Calculated properties

formula; case; method; result; experiment
galena (lead monosulfide); at p = 3 GPa; PET-OMAD-S (machine-learned potential); "longitudinal speed of sound in a polycrystal 3.545 km/s; transverse speed of sound in a polycrystal 1.829 km/s; elastic Debye temperature 210.0 K"; "PbS (Fm-3m) at ambient pressure: Debye temperature = 220 K (calorimetric, average over 20-260 K); PbS (NaCl type, Fm-3m) at ambient pressure: transverse speed of sound = 1910 m/s; PbS (galena, Fm-3m) at ambient pressure: longitudinal speed of sound = 3.77 km/s"
rock-salt rubidium iodide; at p = 2 GPa; DFT-PBEsol; "hole mass (harmonic mean over directions) 0.860 m_e; shear modulus (Hill average) 6.38 GPa; Young's modulus (Hill average) 17.36 GPa; elastic constant C11 52.28 GPa; elastic constant C12 4.77 GPa"; "RbI (Fm-3m) at ambient pressure: Young's modulus = 13 GPa (polycrystal, 298 K), C11 = 25.73 GPa (300 K); RbI (NaCl structure, Fm-3m) at ambient pressure: shear modulus = 5.03 GPa (polycrystal, 298 K, Voigt-Reuss-Hill average of single-crystal constants, from single-crystal elastic constants), C12 = 3.7 GPa (single crystal, 298 K, adiabatic, ultrasonic)"